Calculated properties

When the aqueous reaction of H3PO4 with Si(NH2)2(OH)–NHSiH3 (a molecular model of silicon nitride) to cleave the Si–N linkage (no extra explicit waters, [etchant] = 1 mol/L, by an associative mechanism) is calculated with DLPNO-CCSD(T)/CBS//B3LYP-D4 plus ωB97M-V/SMD solvation (remark: this method missed its lab check; the vibrations don't confirm a saddle), the relative Gibbs energy of TS2 (hydrogen transfer, 25 °C, separated reactants as zero) is -38.5 kJ/mol.

When the aqueous cleavage of the Ti-O bond of TiF3-OSi(OH)3 (a cluster model of a silicate of Ti) by F⁻ (3 further explicit waters, etchant at 1 mol/L, a path on which the metal first binds the new group) is calculated with ωB97M-V/C-PCM//B3LYP-D4 (remark: this method missed its lab check; the vibrations don't confirm a saddle; includes the metal's uptake of water; the metal may hold too few waters; forms with a further bridge, which can be much lower, were left out), the ΔG_TS2 relative to the free reactants (Ti-O breaking, T = 25 °C) is -57.3 kJ/mol.

When Si–O bond cleavage in Si(OH)F2-OSiH3 (a cluster model of SiO2) by HF in aqueous solution (microsolvated by 2 extra waters, 1 mol/L etchant, associative route) is calculated with r²SCAN-D4/SMD//B3LYP-D4 (remark: this method missed its lab check; in ωB97M-V/SMD it lies below a neighboring minimum, so is no barrier from that side), the relative Gibbs energy of TS2 (hydrogen transfer, 25 °C, separated reactants as zero) is 15.9 kJ/mol.

We ran ωB97M-V/C-PCM//B3LYP-D4 on H3O⁺-mediated Si–C bond hydrolysis in Si(OH)3–CH3 (low-k SiCOH cluster model) in aqueous solution (1 M etchant, +2 explicit H2O, dissociative route) (remark: this method missed its lab check; in ωB97M-V/SMD it lies below a neighboring minimum, so is no barrier from that side; probably too high, as the hydronium must stay beside the bond) and found that its relative Gibbs energy of TS2 (hydrogen transfer, 25 °C, separated reactants as zero) is 124.6 kJ/mol.